Calculated properties

We ran r2SCAN+rVV10 on Pt(MeCp)Me3 adsorbed on bare bixbyite In2O3(111) (coverage 0.56 per nm², intact) and found that its Bader net charge on the adsorbed molecule or its fragments is 0.09 e and its adsorption-induced vacuum level shift is -0.50 eV.
When an extra O atom in amorphous Ti37Al27C36 (mean over cells, without zero-point energy) is calculated with PBEsol on rescaled r2SCAN geometries (remark: not checked against measurements; for H in metallic glasses such barriers are mostly above the measured ones; a learned potential made the glass), the activation energy of permeability (per atom, from triplet-state O<sub>2</sub> gas) is -3.03 eV.
When perovskite-phase CaZrO<sub>3</sub> (P21/m film in (001) orientation, strained -3% along both in-plane directions, a ≤ b in the pseudocubic basis) is calculated with PBEsol on r2SCAN+rVV10 geometries (remark: not checked against measurements), the average oxygen Born charge along a is -2.79 e, the average Born effective charge of O along the b axis is -2.69 e and the mean Born effective charge Z*<sub>cc</sub> of O is -2.73 e.
We ran r2SCAN + a Boltzmann size-effect model on CaCu<sub>2</sub>Si<sub>2</sub> [I4/mmm] (J ⟂ [1-10] within the (111) surface plane, single crystal, Fuchs-Sondheimer-type diffuse surfaces with p = 0) (remark: not checked against measurements; its bulk resistivity comes from a calculation that missed its lab check) and found that its 295 K resistivity of a 5 nm-thick film is 15.6 μΩ cm, its 295 K resistivity of a 10 nm-thick film is 11.5 μΩ cm and its 295 K resistivity of a 20 nm-thick film is 9.30 μΩ cm.
When a Sn atom (bonded to 4 Cl, and to O of the surface) of intact adsorbed SnCl4 on amorphous Al2O3 with 7.2 OH per nm² (coverage 0.90 per nm²) is calculated with HSE06 ΔSCF on r2SCAN+rVV10 geometries (remark: its lab check passed, but had no case like this; one small patch, and a learned potential made the glass; the surface is metastable, as it has a lower form; its calibration, in a metal, may not carry over), the Sn 3d5/2 XPS peak position on a binding-energy scale zeroed at the adsorbate-free surface's vacuum level and calibrated with one measured line is 492.73 eV.
When H interstitial in amorphous InGaZnO<sub>4</sub> is calculated with r2SCAN (remark: a learned potential made the glass; not checked against measurements; the RPA puts such levels lower in energy; some of its traps are shallow in r2SCAN, and may ionise in a larger cell), the inter-sample standard deviation of the +1/-1 thermodynamic charge transition level, between the lowest-energy sites of each charge state is 0.16 eV.
We ran HSE06 on r2SCAN+rVV10 geometries on wurtzite ZnO with 16.7% Li and 16.7% B on the cation sublattice (σ = 0, Zn<sub>32</sub>Li<sub>8</sub>B<sub>8</sub>O<sub>48</sub> SQS (one configuration), lowest path found for P reversal of 48 f.u., no constraint on the path) and found that its calculated energy band gap (at the transition state) is 2.92 eV.
We ran r2SCAN on the recoil ejection of F from the surface of clean Si(100)-p(2×2) buckled-dimer surface after addition of 1.7 F atoms per nm² (primary knock-on atom F in the topmost position, 1 F–Si bond to the slab, directed along the normal toward vacuum, 1.18 nm² cell, 0 K) (remark: Bader's method divides the host's own bonds unreliably) and found that its mean partial charge from Bader analysis on the silicon attached to it before momentum transfer is 0.79 e.
When the gas-phase dissociative ionization e⁻ + CH3CCl3 → CCl3CH2⁺ (rearranged) + H + 2 e⁻ (parent molecule: 1,1,1-trichloroethane) is calculated with r2SCAN-D4//ωB97X-D3(BJ), the thermochemical threshold at 0 K is 11.77 eV.
We ran HSE06-D3(BJ)//r2SCAN+rVV10 with a ωB97M-V cluster correction on the etch step (*O)3SiF + HF(g) + HF(g) → (*O)2SiF2 + *OH + HF(g) (HF breaking the Si-O back bond, with a second HF as the proton's relay) on amorphous SiO<sub>2</sub> surface bearing 1.4 free OH groups per square nanometer (site: Si, initial bonds: F 1.58 Å, O 1.62 Å, O 1.64 Å, O 1.66 Å, bond broken: 1.66 Å, cell area: 1.45 nm²) (remark: not checked against measurements; a lower adsorbed state, with the proton already passed, may exist; one patch of a glass that a learned potential made; one site of one small amorphous model; the surface is metastable, as it has a lower form) and found that its total binding energy of the two coadsorbed reactants relative to the free molecules and surface (negative if bound) is -1.17 eV.
When an O atom (bonded to 4 In at 2.07 to 2.34 Å) in amorphous In-Ga oxide (In:Ga = 2:1) (defect-free, quenched sample 2) is calculated with LAK on r2SCAN geometries (remark: such values missed their lab check; a learned potential made the glass), the ¹⁷O quadrupolar coupling constant C_Q is 2.39 MHz.
When SiClI3 adsorbed on Si-terminated Mo5Si3(110) is calculated with RPBE//rev-vdW-DF2 (remark: the same calculation in rev-vdW-DF2 missed its lab check on binding energies; some starts fell apart, so it may be short-lived), the harmonic ΔG<sub>ads</sub> at 200 °C, 10 Pa is 0.76 eV, the harmonic ΔG<sub>ads</sub> at 300 °C, 10 Pa is 1.04 eV and the harmonic ΔG<sub>ads</sub> at 400 °C, 10 Pa is 1.31 eV.
We ran a collision-limit estimate on PBE0-D3(BJ) on the gas-phase reaction Re(CO)4 → Re(CO)3 + CO (remark: not checked against measurements) and found that its upper-bound log10 k(p→∞) at 200 °C, with k in s⁻¹ is -5.6, its upper-bound log10 k(p→∞) at 300 °C, with k in s⁻¹ is -1.4 and its upper-bound log10 k(p→∞) at 400 °C, with k in s⁻¹ is 1.5.
We ran r2SCAN+rVV10//rev-vdW-DF2 on the reaction Ru(EtCp)2(g) + SiH3CH3(g) → RuSi(s) + 2 cyclo[C(CHCH3)CHCHCHCH](g) + 1/7 cyclo[C(CCH2)CHCHCHCH](g) + 25/7 H2(g) (remark: this method missed its lab check, putting depositions too far uphill) and found that its electronic energy of reaction is 2.70 eV, its reaction free energy at 200 °C with each gas at 1 bar is -0.30 eV, its reaction free energy at 300 °C with each gas at 1 bar is -0.81 eV and its reaction free energy at 400 °C with each gas at 1 bar is -1.33 eV.
We ran r2SCAN+rVV10 + transition-state theory with a kT/h prefactor on a regular Zn–O bond near the a-SiO<sub>2</sub>/a-InGaZnO<sub>4</sub> interface (model 2) (0.1 Å into the amorphous SiO2 from interface 1, total charge 0, reaction: Zn-O + H2 → Zn-H + H-O) (remark: one path at one site in one model; may include a change elsewhere in the stack; not checked against measurements) and found that its log10 of the ZPE-corrected forward rate constant in s⁻¹ at 125 °C is -5.5, its log10 of the ZPE-corrected forward rate constant in s⁻¹ at 400 °C is 2.3, its zero-point-corrected log10 of the reverse reaction rate in s⁻¹ at 125 °C is -1.7 and its zero-point-corrected log10 of the reverse reaction rate in s⁻¹ at 400 °C is 4.5.
We ran ωB97M-V/SMD//B3LYP-D4 with no outer waters on [Ru(C<sub>6</sub>H<sub>5</sub>N<sub>3</sub>)(H<sub>2</sub>O)<sub>5</sub>]²⁺ dissolved in water (octahedral, singlet, ligand bound by 1 ring N, protonated at ring N; ligand, in any protonation state: benzotriazole) and found that its Ru charge in Knizia's intrinsic atomic orbital scheme is 0.91 e, its intrinsic atomic orbital charge on the benzotriazole ligand is 0.24 e, its average IAO charge per water ligand is 0.17 e and its q<sub>IAO</sub>(most positive H) is 0.436 e.